Calculated properties

CoCaOS in Cmc21, No. 36 by r²SCAN -> mean atomic volume 16.6 Å³ per atom
Ga3BN2P2 in Pm, No. 6 by GGA-PBEsol -> GH 83.33 GPa, polycrystalline Young's modulus (Hill) 207.4 GPa, ν_VRH 0.245, empirically estimated Vickers hardness 12.58 GPa, longitudinal wave speed cL in a polycrystal 7.191 km s⁻¹, transverse elastic wave velocity in the polycrystal 4.181 km s⁻¹